Simulation summary

low-density a-InGaZnO4 (ρ = 4.75 g/cm³), Ga atom (bonded to 4 O; 3.27 Å from the defect) at an O vacancy (charge 0; the missing O was bonded to 1 In and 2 Ga; nearest metals In at 1.6 Å, Ga at 1.6 Å, Ga at 2.5 Å, Ga at 3.3 Å and Ga at 3.6 Å)
functional: r2SCAN
remark: not checked against measurements; a learned potential made the glass; includes a lasting rearrangement of the glass; with the core hole its sign may differ
initial-state ΔBE(Ga 1s) vs. the Ga mean in the defect-free film: -0.36 eV
initial-state gallium 1s core-electron binding energy minus that of the same atom without the defect: -0.35 eV